Computed values

| formula | space group | system | method | remark | result | experiment |
|---|---|---|---|---|---|---|
| InAg | P4/nmm | - | WC | doubtful | average Fermi velocity 10.36 10⁵ m/s | - |
| Hg3Cd4S6Se | R3m | at 2 GPa | DFT (r2SCAN) | - | computed direct gap Eg,dir 0.204 eV | - |
| Hf2Au3Rh | P4mm | - | DFT-PBEsol | - | D(E) averaged from about 0.2 eV below to about 0.2 eV above EF 0.459 states/eV per atom; directionally averaged bare plasma frequency 3.284 eV; ħω_p,ab 3.793 eV; free-carrier plasma energy in the c direction 1.891 eV; mean ρ0 × λ over crystal directions 19.53 10⁻¹⁶ Ω m²; bulk resistivity × MFP, basal plane 14.86 10⁻¹⁶ Ω m² | - |
| BaMgSe2 | R3m | - | DFT (LDA) | - | effective mass of electrons 0.21 m_e | - |
| TlMgGaI2Br4 | C2 | - | PET-OMAD-S+D3(BJ) (machine-learned potential) | - | polycrystalline shear modulus in the Voigt-Reuss-Hill approximation 6.86 GPa; modulus of elasticity (Hill average) 18.72 GPa; VRH Poisson's ratio 0.364; longitudinal acoustic velocity (polycrystalline average) 2.500 km s⁻¹; transverse sound velocity vt of the polycrystalline aggregate 1.155 km s⁻¹; ΘD (elastic) 123.0 K | - |
| Ir2NbTi3 | Cmmm | - | DFT-PBEsol | - | D(E) averaged from about 0.2 eV below to about 0.2 eV above EF 0.533 states/eV per atom; directionally averaged bare plasma frequency 4.468 eV; mean ρ0 × λ over crystal directions 12.56 10⁻¹⁶ Ω m² | - |
| ZnNa2SiSe4 | I-4 | - | DFT (LDA) | - | effective mass of electrons 0.20 m_e | - |
| YKS2 | R-3m | +2% biaxial strain in the (11-20) plane, other dimensions held | hybrid DFT (HSE06) | without LO-TO splitting | maximum zone-center phonon frequency (no LO-TO splitting) 264 cm^-1 | - |
| AlLuO3 | P21/m | on the lattice of ScAlO3 | hybrid DFT (HSE06) | - | computed direct gap Eg,dir 6.662 eV | - |
| FeGeF6 | R-3 | - | DFT (r2SCAN) | doubtful: the run may have ended in a false, metastable or unconverged electronic or spin state | D(E) averaged from about 0.2 eV below to about 0.2 eV above EF 0.664 states/eV per atom; spin polarization ratio near the Fermi energy -100 % | - |
| Si3Ge2Sn | I-4m2 | -2.4% uniaxial strain along [001] | DFT (r2SCAN) | - | strain averaged over the two transverse directions 0.696 % | - |
| HgCd2Mg2Te5 | Imm2 | +0.8% biaxial strain in the (100) plane | DFT-PBEsol | - | lowest zone-center optical phonon frequency (negative if imaginary) 23.09 cm^-1 | - |
| L12 Pt3Fe | - | - | r2SCAN+SOC | not the ground state | magnetization M 1.16 Bohr magnetons per atom | Pt3Fe (disordered, Fm-3m): saturation moment per atom = 1 μB (disordered by plastic deformation, 24.9 at.% Fe) |
| V2Rb2BrCl5 | Amm2 | - | DFT-PBEsol | not the ground state | polycrystalline shear modulus in the Voigt-Reuss-Hill approximation 7.52 GPa; modulus of elasticity (Hill average) 20.12 GPa; VRH Poisson's ratio 0.339; longitudinal acoustic velocity (polycrystalline average) 2.950 km s⁻¹; transverse sound velocity vt of the polycrystalline aggregate 1.457 km s⁻¹; ΘD (elastic) 166.9 K | - |
| Sr4TeSe3 | P4/mmm | - | DFT-PBEsol | - | computed direct gap Eg,dir 1.766 eV | - |
| Ga3IrCe | Fmm2 | - | DFT-PBEsol | - | average volume per atom 18.6 Å^3/atom | - |
| GeIn4STe6 | P-3m1 | - | rVV10 | - | D(E) averaged from about 0.4 eV below to about 0.4 eV above EF 0.417 states/eV per atom | - |
| Ga5N3As2 | R3m | +2% biaxial strain in the (10-10) plane, other dimensions held | DFT (r2SCAN) | - | E_strained − E_unstrained 10.43 meV per atom; ⟨σ∥⟩ (tension positive) 5.082 GPa | - |
| Hf4CN3 | Pm-3m | - | DFT (r2SCAN) | - | average volume per atom 11.8 Å^3/atom | - |
| SrSnSb2O8 | C2/m | - | QSGW | - | computed Eg 5.05 eV | - |
| alpha-FeSi2 | - | -2.4% biaxial strain in the (001) plane, other dimensions held | hybrid DFT (HSE06) | - | D(E) averaged from about 0.2 eV below to about 0.2 eV above EF 0.279 states/eV per atom; average Fermi velocity 3.264 10⁵ m/s; E_strained − E_unstrained 23.15 meV per atom; ⟨σ∥⟩ (tension positive) -13.70 GPa | - |
| CsRbNa2Ti2O6 | Amm2 | +1.2% uniaxial strain along [100] | MACE-MPA-0 (machine-learned potential) | - | average volume per atom 16.2 Å^3/atom | - |
| Al2NbTi2 | Amm2 | - | DFT-PBEsol | - | lowest zone-center optical phonon frequency (negative if imaginary) 35.63 cm^-1 | - |
| Hf3CO2 | Immm | +2% biaxial strain in the (001) plane | DFT (r2SCAN) | without LO-TO splitting | maximum zone-center phonon frequency (no LO-TO splitting) 694 cm^-1 | - |